Computed values

| Formula | System | Method | Remark | Result |
|---|---|---|---|---|
| splitting of Al(CH$_2$CHCH$_2$)(CH$_3$)* into Al(CH$_3$)* + CH$_2$CHCH$_2$* on the mixed aluminum/iridium-terminated IrAl(110) surface | - | rev-vdW-DF2 | this method puts whole depositions too far uphill | ΔE of reaction with adsorbates at infinite separation -0.56 eV |
| HfO$_2$($\bar{1}$11) (monoclinic, chlorinated surface, 9.2 Cl/nm²) | reaction Hf(hfac)3* + Cl* + Hhfac(g) → Hf(hfac)4* + HCl(g) at a top Hf atom (originally bonded to 4 O and 3 Cl), 1.31 nm² cell | rev-vdW-DF2//r²SCAN+rVV10 | not checked against measurements; a state may be metastable; crowded by its periodic images; includes the strain of a crowded layer; may include a rearrangement of the surface | reaction energy of the ligand uptake step -0.05 eV |
| gas-phase reaction MoOCl2 → MoOCl + Cl | - | RPBE//PBE0-D3(BJ) | - | 298 K enthalpy of reaction 414.9 kJ mol⁻¹ |
| Si(100)(2×1)-Cl, one Cl atop each dimer atom | etch step (*Si)GeCl3 + HCl(g) → *SiH + GeCl4(g) (HCl breaking the last Ge-Si back bond; once the site has reacted with 2 Cl2; Ge in place of the reacting Si atom), 1.18 nm² cell | RPBE//r²SCAN+rVV10 | r2SCAN+rVV10 missed its lab check on barriers; includes the strain of a crowded layer | E$_{act}$ relative to an intermediate state 1.04 eV; transition state energy with respect to the separated reactants -0.57 eV; reverse barrier from the adsorbed products 2.96 eV |
| isolated neutral B–Ni atom pair | lowest electronic state found, classical scattering by the repulsive part of the potential, by centre-of-mass energy | scalar-relativistic MP2 | not checked against measurements; far from CCSD(T), as second order isn't enough | MTCS at 100 eV 1.71 Å²; MTCS at 300 eV 0.995 Å²; MTCS at 1000 eV 0.445 Å²; MTCS at 3000 eV 0.180 Å² |
| bare Rh(111) surface | Mg atom (in C5H5Mg; bonded to 5 C, and to 3 Rh of the surface) of reacted MgCp2 (split into C5H5Mg (on Rh) and C5H5 (on Rh)), coverage 1.01 per nm² | RPBE ΔSCF on r²SCAN+rVV10 geometries | its lab check passed, but had no case like this; its calibration, in a metal, may not carry over; other products may be lower | Mg 2p3/2 XPS peak position on a Fermi-referenced binding-energy scale calibrated with one measured line 49.50 eV |
| the Al-terminated θ-CuAl2(110) / Si-terminated fluorite NiSi2(111) junction | listed from the bottom up, matched at 4:7 surface cells, strained by up to 2.5%, each crystal's close-packed rows turned from the last one's by 9° | LAK + Landauer transport | the same calculation in r2SCAN missed its lab check on sharp joins of pure metals; an idealized interface; may not be converged; a lower structure may exist | resistance-area product 3.37 fΩ m²; average electron reflection probability R from the lower CuAl$_2$ side 76.4 %; mean electron reflection probability, upper NiSi$_2$ side 64.9 %; ballistic Landauer conductance per unit area 0.2097 ×10¹⁵ S/m² |
| Sb at the Σ5 (310)[001] symmetric tilt grain boundary in fcc Cu | one solute atom per 0.81 nm² | DFT (PBEsol) | the same calculation in r2SCAN missed its lab check | solute segregation energy to the lowest-energy site from a substitutional site in bulk Cu (negative if bound) -1.03 eV |